Computed values

[r²SCAN] interfacial Ti in the Mo(110)/N-TiN(111) coincidence interface (N-terminated TiN), one impurity atom per 0.98 nm², near-coincidence match of 14:13 surface cells, in-plane rotation 0.8°, misfit accommodated by straining TiN 0.2% and -2.7% (remark: not checked against measurements; an idealized interface, with no sites tried inside the TiN; the fracture surfaces are metastable): E_seg,FS (solute, bulk Mo substitutional site to Mo fracture surface, negative if bound) = -0.21 eV
[r²SCAN] Cl at the Σ11 (332) symmetric tilt grain boundary about [1-10] in bcc Mo, 1 solute atom per 0.93 nm² (remark: not checked against measurements): E_seg^FS (substitutional site in bulk Mo → most stable site on either fracture surface, negative = bound) = -6.59 eV